Computed values

Sr3LaWN5 [P21/c, #14] by r2SCAN meta-GGA → D_calc 5.98 g/cm³, formation energy with respect to competing phases 44 meV atom⁻¹
ZrCu3 [Cmcm, #63], no spin by r2SCAN meta-GGA → D_calc 8.09 g/cm³, cohesive energy of the solid 4.44 eV per atom, density of states at the Fermi energy 0.58 per eV per atom
cubic CoSe2 [Pa-3] by r2SCAN+rVV10 → D_calc 7.19 g/cm³, formation energy with respect to competing phases 5 meV atom⁻¹, cohesive energy of the solid 3.82 eV per atom, density of states at the Fermi energy 0.28 per eV per atom [lab value: density = 7.09 g/cm³ (trogtalite, pyrite type, cubic)]
GdGaO2 [Pmc21, #26] by r2SCAN meta-GGA → D_calc 7.12 g/cm³, formation energy with respect to competing phases 109 meV atom⁻¹, cohesive energy of the solid 5.82 eV per atom, density of states at the Fermi energy 0.07 per eV per atom
SeO2 [Cccm] by r2SCAN+rVV10 → D_calc 3.54 g/cm³, formation energy with respect to competing phases 46 meV atom⁻¹, cohesive energy of the solid 3.51 eV per atom [lab value: SeO2 (selenolite, tetragonal, P42/mbc): density = 4.161 g/cm³ (299 K, X-ray diffraction)]
Nb2Te3 [Cmc21, #36], no spin by r2SCAN+rVV10 → D_calc 7.49 g/cm³, cohesive energy of the solid 4.73 eV per atom, density of states at the Fermi energy 0.304 per eV per atom
V3W2B4C3 [P-6m2, #187] by r2SCAN meta-GGA → D_calc 9.34 g/cm³, formation energy with respect to competing phases 59 meV atom⁻¹, cohesive energy of the solid 6.98 eV per atom, density of states at the Fermi energy 0.28 per eV per atom
SnSe (tin selenide) [P-3m1, #164] by vdW-DF3-opt2 → D_calc 5.47 g/cm³, formation energy with respect to competing phases 121 meV atom⁻¹, density of states at the Fermi energy 0.12 per eV per atom [lab value: SnSe (Pnma): density = 6.18 g/cm³ (theoretical (fully dense) density)]
Ti2SeS2 [C2/c, #15] by r2SCAN+rVV10 → D_calc 4.33 g/cm³, formation energy with respect to competing phases 23 meV atom⁻¹, cohesive energy of the solid 5.29 eV per atom, density of states at the Fermi energy 0.58 per eV per atom
ScZn4Ge2 [P-3m1, #164] by r2SCAN meta-GGA → D_calc 5.88 g/cm³, cohesive energy of the solid 2.76 eV per atom, density of states at the Fermi energy 0.186 per eV per atom
IrAsS3 [P21/c] by r2SCAN+rVV10 → D_calc 5.82 g/cm³, formation energy with respect to competing phases 192 meV atom⁻¹, cohesive energy of the solid 4.22 eV per atom
SbO2 [C2] by r2SCAN meta-GGA → D_calc 4.95 g/cm³, formation energy with respect to competing phases 162 meV atom⁻¹, cohesive energy of the solid 4.08 eV per atom [lab value: SbO2 (phase not stated): density = 6.59 g/cm³, cohesive energy = 4.1853 eV per atom (0 K)]
Sc2Ge3N6 [P21/m, #11], no spin by r2SCAN meta-GGA → D_calc 4.85 g/cm³, cohesive energy of the solid 5.23 eV per atom
Co12Ni10GeB6 [Fm-3m, #225] by r2SCAN meta-GGA → D_calc 8.45 g/cm³, cohesive energy of the solid 5.06 eV per atom, density of states at the Fermi energy 1.093 per eV per atom
V2GaSn [Fm-3m] by r2SCAN meta-GGA → D_calc 7.21 g/cm³, formation energy with respect to competing phases 144 meV atom⁻¹, cohesive energy of the solid 3.93 eV per atom, density of states at the Fermi energy 0.48 per eV per atom
Zr2VSi [P4/nmm] by r2SCAN meta-GGA → D_calc 5.91 g/cm³, formation energy with respect to competing phases 87 meV atom⁻¹, cohesive energy of the solid 5.71 eV per atom, density of states at the Fermi energy 0.77 per eV per atom